{"compound": "aqueous conversion of [Pb(NH3)3(H2O)2]²⁺ (square pyramidal, singlet) to [Pb(NH3)3(H2O)]²⁺ (seesaw, singlet)", "system": "balanced by liquid water", "method": "ωB97M-V/SMD//B3LYP-D4 with 12 explicit outer waters and a learned potential's vibrations", "remark": "not checked against measurements; unsure by about 10 kJ/mol", "standard Gibbs energy change at 25 °C [kJ/mol]": 4.0}
{"compound": "aqueous conversion of [Zn(C3H2O4)(OH)(H2O)3]⁻ (distorted trigonal bipyramidal, singlet, ligand bound by 1 carboxyl O) to [Zn(C3H2O4)(OH)(H2O)]⁻ (tetrahedral, singlet, ligand bound by 2 carboxyl O)", "system": "balanced by liquid water; ligand, in any protonation state: malonate", "method": "r2SCAN-D4/SMD//B3LYP-D4 with no outer waters", "remark": "not checked against measurements", "standard Gibbs energy change at 25 °C [kJ/mol]": -21.1}
{"compound": "aqueous conversion of [Cd(CH2N5)(H2O)5]⁺ (distorted octahedral, singlet, ligand bound by 1 ring N) to [Cd(CH2N5)(H2O)5]⁺ (octahedral, singlet, ligand bound by 1 ring N)", "system": "ligand, in any protonation state: 5-aminotetrazolate", "method": "PBE0-D3(BJ)/SMD//B3LYP-D4 with no outer waters", "remark": "not checked against measurements", "standard Gibbs energy change at 25 °C [kJ/mol]": -2.7}
{"compound": "aqueous-phase transformation of the distorted octahedral complex [TiF3(OH)(H2O)2] into the trigonal bipyramidal complex [TiF3(OH)(H2O)] (both singlets)", "system": "balanced by liquid water", "method": "ωB97M-V/SMD//B3LYP-D4 with no outer waters", "remark": "not checked against measurements", "standard Gibbs energy change at 25 °C [kJ/mol]": 13.7}
{"compound": "aqueous conversion of [Cu(C2H7O7P2)(H2O)4]⁺ (octahedral, doublet, ligand bound by 1 alcohol OH and 1 phosphoryl O, protonated at coordinated alcohol O and phosphoryl O ×3) to [Cu(C2H7O7P2)(H2O)3]⁺ (square pyramidal, doublet, ligand bound by 2 phosphoryl O, protonated at alcohol O and phosphoryl O ×3)", "system": "balanced by liquid water; ligand, in any protonation state: 1-hydroxyethane-1,1-diphosphonate", "method": "LC-ωPBE-D3(BJ)/SMD//B3LYP-D4 with no outer waters", "remark": "not checked against measurements", "standard Gibbs energy change at 25 °C [kJ/mol]": -0.7}
{"compound": "aqueous conversion of [Fe(C2H8N2)(H2O)4]²⁺ (octahedral, quintet, ligand bound by 2 amine N) to [Fe(C2H8N2)(H2O)5]²⁺ (octahedral, quintet, ligand bound by 1 amine N)", "system": "balanced by liquid water; ligand, in any protonation state: ethylenediamine", "method": "r2SCAN-D4/SMD//B3LYP-D4 with no outer waters", "remark": "not checked against measurements", "standard Gibbs energy change at 25 °C [kJ/mol]": 30.5}
{"compound": "the aqueous conversion of [Cd(OH)(H2O)5]⁺ (octahedral, singlet) to [Cd(OH)(H2O)3]⁺ (tetrahedral, singlet)", "system": "balanced by liquid water", "method": "PBE0-D3(BJ)/SMD//B3LYP-D4 with no outer waters", "remark": "not checked against measurements", "standard Gibbs energy change at 25 °C [kJ/mol]": 3.1}
{"compound": "aqueous conversion of [Zr(H3SiO4)(OH)3(H2O)2] (distorted octahedral, singlet, ligand bound by 1 O, protonated at O ×3) to [Zr(H3SiO4)(OH)3(H2O)3] (capped trigonal prismatic, singlet, ligand bound by 1 O, protonated at O ×3)", "system": "balanced by liquid water; ligand, in any protonation state: silicate", "method": "r2SCAN-D4/SMD//B3LYP-D4 with no outer waters", "remark": "not checked against measurements", "standard Gibbs energy change at 25 °C [kJ/mol]": 38.2}
{"compound": "aqueous conversion of [Co(SO3)(H2O)5] (octahedral, quartet, ligand bound by 1 O) to [Co(SO3)(H2O)4] (octahedral, quartet, ligand bound by 2 O)", "system": "balanced by liquid water; ligand, in any protonation state: sulfite", "method": "ωB97M-V/SMD//B3LYP-D4 with no outer waters", "remark": "not checked against measurements", "standard Gibbs energy change at 25 °C [kJ/mol]": -0.5}
{"compound": "aqueous conversion of [Zr(C2O4)(OH)3(H2O)]⁻ (distorted octahedral, singlet, ligand bound by 2 carboxyl O) to [Zr(C2O4)(OH)3(H2O)2]⁻ (pentagonal bipyramidal, singlet, ligand bound by 2 carboxyl O)", "system": "balanced by liquid water; ligand, in any protonation state: oxalate", "method": "ωB97M-V/SMD//B3LYP-D4 with no outer waters", "remark": "not checked against measurements", "standard Gibbs energy change at 25 °C [kJ/mol]": 23.9}
{"compound": "aqueous conversion of [Co(C2H3N3)(OH)(H2O)4]²⁺ (octahedral, singlet, ligand bound by 1 ring N, protonated at ring N) to [Co(C2H3N3)(OH)(H2O)4]²⁺ (octahedral, quintet, ligand bound by 1 ring N, protonated at ring N)", "system": "ligand, in any protonation state: 1,2,4-triazole", "method": "r2SCAN-D4/SMD//B3LYP-D4 with no outer waters", "remark": "not checked against measurements", "standard Gibbs energy change at 25 °C [kJ/mol]": 22.3}
{"compound": "aqueous conversion of [VOCl2(OH)(H2O)2] (distorted octahedral, singlet) to [VOCl2(OH)] (tetrahedral, singlet)", "system": "balanced by liquid water", "method": "ωB97M-V/SMD//B3LYP-D4 with no outer waters", "remark": "not checked against measurements", "standard Gibbs energy change at 25 °C [kJ/mol]": -2.2}
{"compound": "the aqueous conversion of [Al(C5H9NO2)(OH)(H2O)4]²⁺ (octahedral, singlet, ligand bound by 1 carboxyl O, protonated at amine N) to [Al(C5H8NO2)(H2O)4]²⁺ (octahedral, singlet, ligand bound by 1 amine N and 1 carboxyl O)", "system": "balanced by liquid water; ligand, in any protonation state: L-prolinate", "method": "LC-ωPBE-D3(BJ)/SMD//B3LYP-D4 with no outer waters", "remark": "not checked against measurements", "standard Gibbs energy change at 25 °C [kJ/mol]": 0.4}
{"compound": "aqueous conversion of [La(C2H3O2)(H2O)8]²⁺ (tricapped trigonal prismatic, singlet, ligand bound by 1 carboxyl O) to [La(C2H3O2)(H2O)7]²⁺ (tricapped trigonal prismatic, singlet, ligand bound by 2 carboxyl O)", "system": "balanced by liquid water; ligand, in any protonation state: acetate", "method": "PBE0-D3(BJ)/SMD//B3LYP-D4 with no outer waters", "remark": "not checked against measurements", "standard Gibbs energy change at 25 °C [kJ/mol]": -5.1}
{"compound": "aqueous conversion of [Cu(CH3O3S)(H2O)3] (roughly tetrahedral, singlet, ligand bound by 1 sulfuryl O) to [Cu(CH3O3S)(H2O)] (linear, singlet, ligand bound by 1 sulfuryl O)", "system": "balanced by liquid water; ligand, in any protonation state: methanesulfonate", "method": "ωB97M-V/SMD//B3LYP-D4 with no outer waters", "remark": "not checked against measurements", "standard Gibbs energy change at 25 °C [kJ/mol]": -10.8}
{"compound": "aqueous conversion of [MoCl2(OH)3(H2O)]⁻ (distorted octahedral, triplet) to [MoOCl2(OH)(H2O)]⁻ (trigonal bipyramidal, singlet)", "system": "balanced by liquid water", "method": "r2SCAN-D4/SMD//B3LYP-D4 with no outer waters", "remark": "not checked against measurements", "standard Gibbs energy change at 25 °C [kJ/mol]": 49.6}
{"compound": "aqueous conversion of [Ce(C4H4O6)(H2O)6]²⁺ (square antiprismatic, singlet, ligand bound by 1 alcohol O and 1 carboxyl O, protonated at alcohol O and carboxyl O) to [Ce(C4H4O6)(H2O)6]²⁺ (capped square antiprismatic, singlet, ligand bound by 1 alcohol O, 1 alcohol OH and 1 carboxyl O, protonated at carboxyl O and coordinated alcohol O)", "system": "ligand, in any protonation state: L-tartrate", "method": "r2SCAN-D4/SMD//B3LYP-D4 with no outer waters", "remark": "not checked against measurements", "standard Gibbs energy change at 25 °C [kJ/mol]": 8.1}
{"compound": "the aqueous conversion of [MoO3F(H2O)]⁻ (distorted trigonal bipyramidal, singlet) to [MoO2F(OH)2]⁻ (square pyramidal, singlet)", "system": "balanced by liquid water", "method": "r2SCAN-D4/SMD//B3LYP-D4 with no outer waters", "remark": "not checked against measurements", "standard Gibbs energy change at 25 °C [kJ/mol]": 5.7}
{"compound": "aqueous conversion of [Ni(C10H12N2O8)(H2O)]²⁻ (octahedral, triplet, ligand bound by 2 amine N and 3 carboxyl O) to [Ni(C10H12N2O8)]²⁻ (octahedral, triplet, ligand bound by 2 amine N and 4 carboxyl O)", "system": "balanced by liquid water; ligand, in any protonation state: ethylenediaminetetraacetate", "method": "ωB97M-V/SMD//B3LYP-D4 with 12 explicit outer waters and a learned potential's vibrations", "remark": "not checked against measurements; unsure by about 10 kJ/mol; a species may have a lower form", "standard Gibbs energy change at 25 °C [kJ/mol]": 4.0}
{"compound": "aqueous conversion of [TeCl2(OH)2(H2O)] (distorted square pyramidal, singlet) to [TeCl2(OH)2] (seesaw, singlet)", "system": "balanced by liquid water", "method": "r2SCAN-D4/SMD//B3LYP-D4 with no outer waters", "remark": "not checked against measurements", "standard Gibbs energy change at 25 °C [kJ/mol]": -2.1}
{"compound": "aqueous conversion of [As(H2PO4)(OH)2] (trigonal pyramidal, singlet, ligand bound by 1 phosphoryl O, protonated at phosphoryl O ×2) to [As(H2PO4)(OH)2(H2O)] (seesaw, singlet, ligand bound by 1 phosphoryl O, protonated at phosphoryl O ×2)", "system": "balanced by liquid water; ligand, in any protonation state: phosphate", "method": "PBE0-D3(BJ)/SMD//B3LYP-D4 with no outer waters", "remark": "not checked against measurements", "standard Gibbs energy change at 25 °C [kJ/mol]": 15.5}
{"compound": "aqueous conversion of [Al(C6H13NO4)(OH)(H2O)4]²⁺ (octahedral, singlet, ligand bound by 1 carboxyl O, protonated at alcohol O ×2 and amine N) to [Al(C6H12NO4)(H2O)3]²⁺ (octahedral, singlet, ligand bound by 1 alcohol OH, 1 amine N and 1 carboxyl O, protonated at alcohol O and coordinated alcohol O)", "system": "balanced by liquid water; ligand, in any protonation state: bicinate", "method": "r2SCAN-D4/SMD//B3LYP-D4 with no outer waters", "remark": "not checked against measurements", "standard Gibbs energy change at 25 °C [kJ/mol]": 7.9}
{"compound": "aqueous conversion of [Fe(C2H6O7P2)(OH)(H2O)3] (octahedral, sextet, ligand bound by 2 phosphoryl O, protonated at alcohol O and phosphoryl O ×2) to [Fe(C2H5O7P2)(H2O)4] (octahedral, sextet, ligand bound by 2 phosphoryl O, protonated at alcohol O and phosphoryl O)", "system": "balanced by liquid water; ligand, in any protonation state: 1-hydroxyethane-1,1-diphosphonate", "method": "r2SCAN-D4/SMD//B3LYP-D4 with no outer waters", "remark": "not checked against measurements", "standard Gibbs energy change at 25 °C [kJ/mol]": 8.0}
{"compound": "aqueous conversion of [ScCl(H2O)7]²⁺ (square antiprismatic, singlet) to [ScCl(H2O)5]²⁺ (octahedral, singlet)", "system": "balanced by liquid water", "method": "ωB97M-V/SMD//B3LYP-D4 with no outer waters", "remark": "not checked against measurements", "standard Gibbs energy change at 25 °C [kJ/mol]": -19.2}
{"compound": "aqueous conversion of [Ti(C5H7NO4)(OH)2(H2O)] (distorted octahedral, singlet, ligand bound by 1 amine N and 2 carboxyl O) to [TiO(C5H8NO4)(OH)(H2O)2] (trigonal bipyramidal, singlet, ligand bound by 1 carboxyl O, protonated at amine N)", "system": "balanced by liquid water; ligand, in any protonation state: L-glutamate", "method": "r2SCAN-D4/SMD//B3LYP-D4 with no outer waters", "remark": "not checked against measurements", "standard Gibbs energy change at 25 °C [kJ/mol]": 20.1}
{"compound": "aqueous conversion of [Ti(OH)3(H2O)3] (octahedral, doublet) to [Ti(OH)3(H2O)] (tetrahedral, doublet)", "system": "balanced by liquid water", "method": "ωB97M-V/SMD//B3LYP-D4 with no outer waters", "remark": "not checked against measurements", "standard Gibbs energy change at 25 °C [kJ/mol]": 20.3}
{"compound": "aqueous conversion of [Bi(HO2)2(H2O)4]⁺ (roughly octahedral, singlet, ligand bound by 2 O, protonated at O ×2) to [Bi(HO2)2(H2O)3]⁺ (square pyramidal, singlet, ligand bound by 2 O, protonated at O ×2)", "system": "balanced by liquid water; ligand, in any protonation state: peroxide", "method": "PBE0-D3(BJ)/SMD//B3LYP-D4 with no outer waters", "remark": "not checked against measurements", "standard Gibbs energy change at 25 °C [kJ/mol]": -4.2}
{"compound": "the aqueous conversion of [Pb(NH2OH)(OH)(H2O)4]⁺ (distorted pentagonal pyramidal, singlet, ligand bound by 1 amine N, protonated at O on N) to [Pb(NH2OH)(OH)(H2O)2]⁺ (seesaw, singlet, ligand bound by 1 amine N, protonated at O on N)", "system": "balanced by liquid water; ligand, in any protonation state: hydroxylamine", "method": "PBE0-D3(BJ)/SMD//B3LYP-D4 with no outer waters", "remark": "not checked against measurements", "standard Gibbs energy change at 25 °C [kJ/mol]": -26.0}
{"compound": "the aqueous conversion of [Zn(C6H4N3)(H2O)5]⁺ (octahedral, singlet, ligand bound by 1 ring N) to [Zn(C6H4N3)(H2O)4]⁺ (trigonal bipyramidal, singlet, ligand bound by 1 ring N)", "system": "balanced by liquid water; ligand, in any protonation state: benzotriazole", "method": "r2SCAN-D4/SMD//B3LYP-D4 with no outer waters", "remark": "not checked against measurements", "standard Gibbs energy change at 25 °C [kJ/mol]": 6.7}
{"compound": "aqueous conversion of [TiOCl2(H2O)3] (octahedral, singlet) to [TiCl2(OH)2(H2O)2] (octahedral, singlet)", "system": "balanced by liquid water", "method": "ωB97M-V/SMD//B3LYP-D4 with 12 explicit outer waters and a learned potential's vibrations", "remark": "not checked against measurements; unsure by about 10 kJ/mol", "standard Gibbs energy change at 25 °C [kJ/mol]": 11.0}
{"compound": "aqueous conversion of [Mg(C2H4O7P2)(H2O)4]²⁻ (octahedral, singlet, ligand bound by 2 phosphoryl O, protonated at alcohol O) to [Mg(C2H4O7P2)(H2O)3]²⁻ (square pyramidal, singlet, ligand bound by 2 phosphoryl O, protonated at alcohol O)", "system": "balanced by liquid water; ligand, in any protonation state: 1-hydroxyethane-1,1-diphosphonate", "method": "ωB97M-V/SMD//B3LYP-D4 with no outer waters", "remark": "not checked against measurements", "standard Gibbs energy change at 25 °C [kJ/mol]": 10.7}
{"compound": "aqueous conversion of C5H2F6O2 (singlet, closed by a hydrogen bond from an acidic OH to another of its oxygens, protonated at carbonyl O) to C5H2F6O2 (singlet, protonated at C)", "system": "ligand, in any protonation state: hexafluoroacetylacetonate", "method": "LC-ωPBE-D3(BJ)/SMD//B3LYP-D4 with no outer waters", "remark": "not checked against measurements", "standard Gibbs energy change at 25 °C [kJ/mol]": 0.3}